Calculated properties

We ran MACE-MPA-0 (machine-learned potential) on ordered TiTa0.5Nb0.5Co4 [R3m, rhombohedral] and found that its lowest q = 0 optical phonon frequency ν_opt (minus sign if imaginary) is 71.12 cm-1.
We ran GGA-PBEsol on Fe7Ru [P-6m2] and found that its bulk modulus K is 325 GPa.
When TaVC2 [P-6m2, hexagonal] is calculated with DFT-LDA, the mean atomic volume is 9.7 Å³/atom.
We ran WC on a two-dimensional structure of GaTe and found that its valence band maximum below the vacuum level is 5.34 eV.
When Mn2GaAl2Ge [P4mm] is calculated with PW91, the net magnetization is 0.66 μ_B/atom.
We ran MACE-MPA-0 (machine-learned potential) on SnZn5S3Se3 [P3m1, trigonal] and found that its heat of formation is -0.65 eV/atom.
We ran rVV10 on AuSb2GaTe5 [P-3m1] (+1.5% shear strain between [0001] and [1-100]) and found that its D(E) averaged from about 0.4 eV below to about 0.4 eV above EF is 0.481 states/eV per atom, its strain energy per atom is 0.297 meV/atom and its shear component of the stress tensor is 0.228 GPa.
When rock-salt LiBr is calculated with GW (G0W0@LDA), the calculated min. direct gap is 7.221 eV. Experimentally, LiBr (Fm-3m) has a band gap of 7.6 eV (NaCl structure).